Simulation summary

We ran DFT (r2SCAN) on an As dangling bond (backed by one Al, one Ga and one In) near the interface of Al2O3 on As-terminated In0.5Ga0.5As(001) (1.1 Å into the In0.5Ga0.5As from interface 1, the upper As-terminated (001) face of In0.5Ga0.5As against Al2O3, total charge 0, reaction: among the atoms of As-H + HF, a step that breaks As-H, Al-O and F-H and forms As-As, O-Al, O-Al, Al-O, Al-O and H-H) (remark: one path at one site in one model; a more direct path may be much lower; an end point may not be fully relaxed; may include a change elsewhere in the stack; not checked against measurements) and found that its energy of the transition state relative to the neutral passivated site alone and HF in the gas is 0.22 eV.